DFT results

We ran HSE06 on CoW5 (Cmmm, #65) (uniaxial [100] strain of -2.25%, laterally clamped) and found that its calculated band gap is 0.0 eV.
We ran LDA on lanthanum cobaltite (R-3c, #167) and found that its calculated band gap is 0.0 eV. Experimentally, it has a band gap of 0.3 eV.